Simulation summary

Formula & Space group & System & Method & Remark & Energy relative to the rutile phase [meV atom⁻¹] \\
\hline
cubic magnesium hydride (MgH2) & Pa-3 & - & WC & doubtful: it includes the strain energy of another functional's geometry & 17.69 \\
tetragonal magnesium fluoride & - & starting from orthorhombic Pnnm & LDA & - & 0.000 \\
cubic zinc fluoride (ZnF2) & Fm-3m & - & revPBE & - & 161.8 \\
tetragonal germanium dioxide & - & starting from orthorhombic Pnnm & PBE & doubtful: it includes the strain energy of another functional's geometry & -0.08 \\
fluorite-type iridium oxide & - & - & MACE-MPA-0 (machine-learned potential) & - & 364.4 \\
tetragonal rutile tin dioxide & - & starting from orthorhombic Pnnm & rSCAN & - & 0.000 \\
RhO2 & I41/amd & - & MACE-MPA-0 (machine-learned potential) & - & 200.2 \\
tetragonal molybdenum dioxide & - & input structure in space group P21/c & PET-OMat-S (machine-learned potential) & - & -0.420 \\
fluorite titanium dioxide & Fm-3m & - & PBE+U & doubtful: it includes the strain energy of another functional's geometry & 257.8 \\
low quartz (silica) & - & - & non-SCC DFTB (tight binding) & - & -164.2 \\
tetragonal ruthenium dioxide (RuO2) & I41/amd & - & GFN1-xTB (tight binding) & - & 172.9 \\
NbO2 & Fm-3m & - & MACE-MPA-0 (machine-learned potential) & - & 174.2 \\
trigonal hafnium oxide (HfO2) & P3221 & - & r2SCAN & - & 377.8 \\